Calculated properties

When a Si atom (in C3H9Si; bonded to 3 C, and to N of the surface) of the adsorbed product of the step SiMe3(NHSiMe3) → SiMe3* + NHSiMe3* on bare TiN (100) substrate (0.86 nm⁻² coverage) is calculated with r2SCAN ΔSCF on r2SCAN+rVV10 geometries (remark: not checked against measurements; the program warned about the relaxation's electronic state; the product may have lower forms), the initial-state part of the Si 2p3/2 shift (relative to Si bonded to N and 3 C in gaseous SiMe3(NHSiMe3), after adding the adsorbate-free surface's work function) is 0.61 eV.

When a Si atom (bonded to 4 O, and to N of the surface) of intact adsorbed Si(OEt)4 on distorted, bare (100) slab of cubic TaN (0.65 nm⁻² coverage) is calculated with r2SCAN ΔSCF on r2SCAN+rVV10 geometries (remark: not checked against measurements; the thin slab distorts; the surface is metastable, as it has a lower form; the slab is probably too thin, so it may be 0.4 eV off), the initial-state part of the Si 2p3/2 shift (relative to Si bonded to 4 O in gaseous Si(OEt)4, after adding the adsorbate-free surface's work function) is 1.52 eV.

We ran r2SCAN ΔSCF on r2SCAN+rVV10 geometries on a Si atom (bonded to O and 3 C) of intact adsorbed SiMe3(OH) on Rh(111) (clean surface) (1.01 nm⁻² coverage) (remark: not checked against measurements) and found that its initial-state part of the Si 2p3/2 shift (relative to Si bonded to O and 3 C in gaseous SiMe3(OH), after adding the adsorbate-free surface's work function) is 1.56 eV.